DFT results

ωB97X-D3(BJ) run on the gas-phase oxygen transfer Ir(acac)(CO) + N2O → IrO(acac)(CO) + N2, acac: acetylacetonate finished: Hirshfeld stockholder charge of the first reactant's iridium atom = 0.11 e, length of the reacting N–O bond in the second reactant = 1.18 Å, Mayer bond order of the second reactant's reacting nitrogen–oxygen bond = 1.74, Hirshfeld charge of the reacting N atom in the second reactant = 0.22 e
r2SCAN ΔSCF on r2SCAN+rVV10 geometries run on gaseous tris(dimethylamido)antimony (Sb(NMe2)3), Sb atom (bonded to 3 N), isolated molecule (remark: its lab check passed, but lacked some of these elements; its calibration, in a metal, may not carry over) finished: EB(Sb 3d5/2) (E_vac = 0, calibrated to one experimental line) = 534.69 eV
HSE06 on r2SCAN geometries run on amorphous In-Ga-Zn-O (In:Ga:Zn = 1:1:2), Zn atom (bonded to 4 O; 2.54 Å from the defect) at interstitial H (charge +1; as a hydroxyl; nearest metals Ga at 2.3 Å, Zn at 2.4 Å, Zn at 2.5 Å, Zn at 2.6 Å and In at 3.1 Å) (remark: such values missed their lab check; a learned potential made the glass; the sign means little, as η is near 1) finished: electric quadrupole interaction constant C_Q(⁶⁷Zn) = -27.5 MHz
r2SCAN+rVV10 with PBEsol's Born charges and ε∞ run on Ruddlesden-Popper Sr3Ti2O7 with 2 La for Sr and 2 Sc for Ti in 2 formula units, lowest arrangement found, stress-free, space group P-1, the ideal Ruddlesden-Popper cell's axes a ≤ b, single domain at 0 K and fixed strain (remark: this method missed its lab check; a very soft mode makes the permittivity uncertain along one axis) finished: isotropic average of the static dielectric tensor = 45.5, static relative permittivity along the a axis = 56.2, b-axis static dielectric constant = 51.6, static dielectric constant along c = 28.7